Calculations on a neutral H interstitial in LiYB4H16 in P-42m (44-atom cell, from the pure elements) with HSE06+D3(BJ) (remark: doubtful: it includes the strain energy of another functional's geometry) yield a formation energy of 2.37 eV.
With PET-OMAD-S (machine-learned potential), we obtain for a neutral Au(Sc) center in rhombohedral ScAu4Zn2Al intermetallic in R-3m, #166 (32-atom supercell, referenced to the pure elements) a formation energy of 2.10 eV.
Calculations on a neutral Al(Ti) center (next to 6 Al, 4 Pd and 4 Ti) in rhombohedral Ti3Pd2Al2 intermetallic in R-3m, #166 (28-atom supercell, referenced to the pure elements) with SOGGA (remark: doubtful: it includes the strain energy of another functional's geometry) yield a formation energy of -0.57 eV.
With SevenNet-l3i5 (machine-learned potential), we obtain for a neutral V(Sr) center in rhombohedral SrIrZnGa intermetallic in R3m, #160 (32-atom supercell, referenced to the pure elements) a formation energy of 2.07 eV.
With AM05, we obtain for a neutral O(i) center in tetragonal Ca4CuGa intermetallic in I422, #97 (24-atom supercell, referenced to the pure elements) (remark: doubtful: it includes the strain energy of another functional's geometry) a formation energy of -5.14 eV.
Calculations on a neutral V(Nb) center in orthorhombic NbWIr2 intermetallic in Pmmm, #47 (32-atom supercell, referenced to the pure elements) with r²SCAN yield a formation energy of 3.62 eV.
Calculations on a neutral Li interstitial in Y2H2BrI3 in P3m1 (32-atom cell, from the pure elements) with r2SCAN-L (remark: doubtful: it includes the strain energy of another functional's geometry) yield a formation energy of 0.60 eV.
With HSE06, we obtain for a neutral Cs vacancy (8-fold site) in Cs4SrSn3Se9 in R3 (34-atom cell, from the pure elements) (remark: doubtful: it includes the strain energy of another functional's geometry) a formation energy of 3.74 eV.